DFT results

According to LAK on r2SCAN geometries, a Ga atom (bonded to 5 O; 3.21 Å from the defect) at an O vacancy holding one H (charge +1; as H on metal; the missing O was bonded to 3 Ga; nearest metals Ga at 1.8 Å, Ga at 2.1 Å, Ga at 2.4 Å, Ga at 3.2 Å and Ga at 3.5 Å) in Ga2O3 in the amorphous state (remark: such values missed their lab check; a learned potential made the glass) has a quadrupole coupling C_Q of ⁷¹Ga of -15.3 MHz.
According to LAK on r2SCAN geometries, a Ga atom (bonded to 5 O at 1.84 to 2.08 Å) in a-GaZnO (Ga:Zn = 5:1) (defect-free, melt-quenched sample 7) (remark: such values missed their lab check; a learned potential made the glass) has a quadrupole coupling C_Q of ⁷¹Ga of 22.7 MHz.
At the LAK on r2SCAN geometries level, a Ga atom (bonded to 4 O; 2.93 Å from the defect) at interstitial H (charge +1; as a hydroxyl; nearest metals Ga at 2.5 Å, Ga at 2.6 Å, Ga at 2.7 Å, Zn at 2.9 Å and Ga at 2.9 Å) in a-GaZnO (Ga:Zn = 2:1) (remark: such values missed their lab check; a learned potential made the glass; includes a lasting rearrangement of the glass) shows a quadrupole coupling C_Q of ⁷¹Ga of 9.5 MHz.
At the r2SCAN with semicore states level, a Ga atom (bonded to 6 O at 1.93 to 2.30 Å) in a-InGaO (In:Ga = 2:1) (defect-free, melt-quenched sample 8) (remark: such values missed their lab check; a learned potential made the glass) shows a quadrupole coupling C_Q of ⁷¹Ga of 22.6 MHz.
According to LAK on r2SCAN geometries, a Ga atom (bonded to 5 O; 3.12 Å from the defect) at interstitial H (charge -1; as H on metal; nearest metals Ga at 1.5 Å, Ga at 2.6 Å, Ga at 2.7 Å, In at 2.8 Å and Ga at 3.1 Å) in a-InGaO (In:Ga = 1:5) (remark: such values missed their lab check; a learned potential made the glass; usually not the lowest form at this charge; includes a lasting rearrangement of the glass) has a quadrupole coupling C_Q of ⁷¹Ga of -13.7 MHz.
At the LAK on r2SCAN geometries level, a Ga atom (bonded to 4 O; 3.59 Å from the defect) at an O vacancy (charge 0; the missing O was bonded to 4 Zn; nearest metals Zn at 1.6 Å, Zn at 1.8 Å, Zn at 1.8 Å, Zn at 2.9 Å and Zn at 3.1 Å) in amorphous mixed oxide of indium, gallium and zinc in the atomic proportions 1:3:6 (remark: such values missed their lab check; a learned potential made the glass) shows a quadrupole coupling C_Q of ⁷¹Ga of 16.6 MHz.
At the LAK on r2SCAN geometries level, a Ga atom (bonded to 5 O; 3.42 Å from the defect) at interstitial H (charge -1; as H on metal; nearest metals In at 1.8 Å, Ga at 2.5 Å, Zn at 2.7 Å, In at 3.0 Å and Ga at 3.1 Å) in amorphous In-Ga-Zn oxide (In:Ga:Zn = 3:2:1) (remark: such values missed their lab check; a learned potential made the glass; usually not the lowest form at this charge; the sign means little, as η is near 1) shows a quadrupole coupling C_Q of ⁷¹Ga of -29.7 MHz.
According to r2SCAN, a Ga atom (bonded to 5 O; 3.86 Å from the defect) at an O vacancy (charge +2; the missing O was bonded to 3 Ga; nearest metals Ga at 1.6 Å, Ga at 2.3 Å, Ga at 3.0 Å, Ga at 3.2 Å and Ga at 3.3 Å) in amorphous mixed oxide of indium, gallium and zinc in the atomic proportions 1:4:1 (remark: such values missed their lab check; a learned potential made the glass; includes a lasting rearrangement of the glass) has a quadrupole coupling C_Q of ⁷¹Ga of 22.5 MHz and a field-gradient asymmetry η of 0.54.
At the r2SCAN with semicore states level, a Ga atom (bonded to 4 O at 1.80 to 1.85 Å) in a-InGaO (In:Ga = 1:1) (defect-free, melt-quenched sample 6) (remark: such values missed their lab check; a learned potential made the glass; the sign means little, as η is near 1) shows a quadrupole coupling C_Q of ⁷¹Ga of 10.8 MHz.
At the r2SCAN level, a Ga atom (bonded to 4 O; 3.00 Å from the defect) at interstitial H (charge -1; as H on metal; nearest metals Zn at 1.6 Å, Ga at 2.2 Å, Ga at 2.6 Å, Ga at 3.0 Å and Zn at 3.1 Å) in amorphous In-Ga-Zn oxide (In:Ga:Zn = 1:1:4) (remark: such values missed their lab check; a learned potential made the glass; usually not the lowest form at this charge; includes a lasting rearrangement of the glass) shows a quadrupole coupling C_Q of ⁷¹Ga of -21.1 MHz and a field-gradient asymmetry η of 0.27.
According to HSE06 on r2SCAN geometries, a Ga atom (bonded to 5 O; to 4 O without the defect; 2.43 Å from the defect) at interstitial H (charge +1; as a hydroxyl; nearest metals Ga at 2.3 Å, Ga at 2.4 Å, In at 2.5 Å, Ga at 3.0 Å and In at 3.0 Å) in a-InGaO (In:Ga = 1:2) (remark: such values missed their lab check; a learned potential made the glass) has a quadrupole coupling C_Q of ⁷¹Ga of -16.8 MHz.
According to LAK on r2SCAN geometries, a Ga atom (bonded to 4 O at 1.82 to 1.88 Å) (the 3rd highest in coupling of 3 such) in a-GaZnO (Ga:Zn = 1:1) (defect-free, melt-quenched sample 5) (remark: such values missed their lab check; a learned potential made the glass) has a quadrupole coupling C_Q of ⁷¹Ga of -9.1 MHz.
According to r2SCAN, a Ga atom (with a share of the trapped electrons; neighbours O at 1.88, 1.89 and 2.01 Å; nearest metal In at 2.80 Å; 1.45 Å from the defect) at an O vacancy (charge 0; the missing O was bonded to 2 In, 1 Ga and 1 Zn; nearest metals Ga at 1.4 Å, In at 2.0 Å, In at 2.2 Å, Zn at 2.6 Å and Ga at 3.2 Å) in amorphous mixed oxide of indium, gallium and zinc in the atomic proportions 3:1:1 (remark: such values missed their lab check; a learned potential made the glass; it may ionize in a larger cell) has a quadrupole coupling C_Q of ⁷¹Ga of 21.7 MHz and a field-gradient asymmetry η of 0.76.
According to LAK on r2SCAN geometries, a Ga atom (bonded to 4 O at 1.82 to 1.86 Å) (the lower in coupling of 2 such) in amorphous mixed oxide of indium, gallium and zinc in the atomic proportions 2:1:2 (defect-free, melt-quenched sample 5) (remark: such values missed their lab check; a learned potential made the glass) has a quadrupole coupling C_Q of ⁷¹Ga of -6.0 MHz.
At the r2SCAN level, a Ga atom (bonded to 4 O; to 5 O without the defect; 2.72 Å from the defect) at an O vacancy holding one H (charge +1; as H on metal; the missing O was bonded to 2 In and 1 Ga; nearest metals In at 2.1 Å, In at 2.3 Å, Ga at 2.7 Å, Zn at 3.0 Å and Ga at 3.2 Å) in amorphous mixed oxide of indium, gallium and zinc in the atomic proportions 2:1:3 (remark: such values missed their lab check; a learned potential made the glass; includes a lasting rearrangement of the glass) shows a quadrupole coupling C_Q of ⁷¹Ga of 38.9 MHz and a field-gradient asymmetry η of 0.17.
According to HSE06 on r2SCAN geometries, a Ga atom (bonded to 5 O; to 4 O without the defect; 3.82 Å from the defect) at an O vacancy (charge +2; the missing O was bonded to 1 Ga and 3 Zn; nearest metals Ga at 2.0 Å, Zn at 2.1 Å, Zn at 2.6 Å, Zn at 2.7 Å and Ga at 3.2 Å) in a-GaZnO (Ga:Zn = 1:5) (remark: such values missed their lab check; a learned potential made the glass) has a quadrupole coupling C_Q of ⁷¹Ga of 8.8 MHz.
According to LAK on r2SCAN geometries, a Ga atom (bonded to 5 O; 2.68 Å from the defect) at interstitial H (charge -1; as a hydroxyl; nearest metals Ga at 2.5 Å, Zn at 2.5 Å, Zn at 2.6 Å, Ga at 2.7 Å and In at 2.9 Å) in amorphous mixed oxide of indium, gallium and zinc in the atomic proportions 1:3:2 (remark: such values missed their lab check; a learned potential made the glass; metals trap two of the electrons, and in HSE06 such forms are almost never as stable as charge +1; includes a lasting rearrangement of the glass) has a quadrupole coupling C_Q of ⁷¹Ga of 15.9 MHz.
At the r2SCAN level, a Ga atom (bonded to 4 O; 3.50 Å from the defect) at interstitial H (charge -1; as a hydroxyl; nearest metals In at 2.3 Å, Ga at 2.5 Å, Ga at 2.6 Å, Ga at 2.7 Å and Zn at 3.0 Å) in amorphous mixed oxide of indium, gallium and zinc in the atomic proportions 2:3:1 (remark: such values missed their lab check; a learned potential made the glass; metals trap two of the electrons, and in HSE06 such forms are almost never as stable as charge +1; includes a lasting rearrangement of the glass; the sign means little, as η is near 1) shows a quadrupole coupling C_Q of ⁷¹Ga of -19.4 MHz and a field-gradient asymmetry η of 0.98.
At the HSE06 on r2SCAN geometries level, a Ga atom (with a share of the trapped electrons; neighbours O at 1.85, 2.00 and 2.00 Å; nearest metal In at 2.67 Å; 3.93 Å from the defect) at interstitial H (charge -1; as a hydroxyl; nearest metals Zn at 2.5 Å, Zn at 2.6 Å, Zn at 2.6 Å, Zn at 2.6 Å and In at 2.7 Å) in amorphous mixed oxide of indium, gallium and zinc in the atomic proportions 1:1:2 (remark: such values missed their lab check; a learned potential made the glass; it may ionize in a larger cell; metals trap two of the electrons, and in HSE06 such forms are almost never as stable as charge +1; includes a lasting rearrangement of the glass) shows a quadrupole coupling C_Q of ⁷¹Ga of -32.2 MHz and a field-gradient asymmetry η of 0.79.
At the r2SCAN with semicore states level, a Ga atom (bonded to 5 O at 1.85 to 2.04 Å) in a-InGaO (In:Ga = 3:1) (defect-free, melt-quenched sample 5) (remark: such values missed their lab check; a learned potential made the glass) shows a quadrupole coupling C_Q of ⁷¹Ga of -16.1 MHz.
According to r2SCAN with semicore states, a Ga atom (bonded to 4 O at 1.82 to 1.86 Å) in amorphous mixed oxide of indium, gallium and zinc in the atomic proportions 1:2:1 (defect-free, melt-quenched sample 8) (remark: such values missed their lab check; a learned potential made the glass) has a quadrupole coupling C_Q of ⁷¹Ga of 10.3 MHz.